| crystal | case | functional | remark | result |
|---|---|---|---|---|
| amorphous In-Zn oxide (In:Zn = 1:2) | O atom (bonded to 2 In and 2 Zn; 3.35 Å from the defect) at an O vacancy with one H 2.6 Å away (charge -1; as H on metal; the missing O was bonded to 2 In and 1 Zn; the metals nearest to the vacant site are Zn at 1.7 Å, In at 1.7 Å, In at 1.9 Å, In at 3.2 Å and Zn at 3.7 Å) | LAK on r2SCAN geometries | such values missed their lab check; a learned potential made the glass; metals trap two of the electrons, and in HSE06 such forms are almost never as stable as charge +1 | ¹⁷O C_Q 1.61 MHz |
| amorphous In-Zn-O with In:Zn = 1:3 | O atom (bonded to 1 In and 3 Zn at 1.91 to 2.32 Å), defect-free, quenched sample 7 | HSE06 on r2SCAN geometries | such values missed their lab check; a learned potential made the glass | ¹⁷O C_Q -3.70 MHz |
| amorphous Ga-Zn-O with Ga:Zn = 1:1 | O atom (bonded to 1 Ga and 2 Zn at 1.85 to 1.92 Å), defect-free, quenched sample 6 | DFT (r2SCAN) | such values missed their lab check; a learned potential made the glass | ¹⁷O C_Q 5.24 MHz; EFG tensor asymmetry 0.51 |
| amorphous oxide with a metal composition of In:Ga:Zn = 2:3:1 | O atom (bonded to 1 In and 3 Ga; to 1 In and 2 Ga without the defect; 2.67 Å from the defect) at an O vacancy with one H 6.0 Å away (charge -1; as H on metal; the missing O was bonded to 1 In and 2 Ga; the metals nearest to the vacant site are In at 2.0 Å, Zn at 2.3 Å, Ga at 2.5 Å, Ga at 3.0 Å and In at 3.1 Å) | LAK on r2SCAN geometries | such values missed their lab check; a learned potential made the glass; it may ionize in a larger cell; metals trap two of the electrons, and in HSE06 such forms are almost never as stable as charge +1 | ¹⁷O C_Q -2.32 MHz |
| amorphous oxide with a metal composition of In:Ga:Zn = 5:1:3 | O atom (bonded to 2 In and 2 Zn; 3.85 Å from the defect) at an O vacancy holding two H (charge +2; as one H on metal and a hydroxyl; the missing O was bonded to 2 In and 2 Zn; nearest metals In at 1.9 Å, Zn at 2.1 Å, Zn at 2.2 Å, In at 2.6 Å and Zn at 3.7 Å) | LAK on r2SCAN geometries | such values missed their lab check; a learned potential made the glass | ¹⁷O C_Q -1.81 MHz |
| amorphous Ga-Zn oxide (Ga:Zn = 1:2) | O atom (bonded to 1 Ga and 2 Zn at 1.84 to 2.12 Å), defect-free, quenched sample 4 | DFT (r2SCAN) | such values missed their lab check; a learned potential made the glass | ¹⁷O C_Q 3.21 MHz; EFG tensor asymmetry 0.80 |
| amorphous oxide with a metal composition of In:Ga:Zn = 1:4:1 | O atom (bonded to 1 In and 2 Ga at 1.85 to 2.21 Å), defect-free, quenched sample 7 | HSE06 on r2SCAN geometries | such values missed their lab check; a learned potential made the glass | ¹⁷O C_Q 5.58 MHz |
| amorphous In2O3 | O atom (bonded to 3 In at 2.14 to 2.17 Å), defect-free, quenched sample 5 | HSE06 on r2SCAN geometries | such values missed their lab check; a learned potential made the glass; the sign means little, as η is near 1 | ¹⁷O C_Q 5.17 MHz |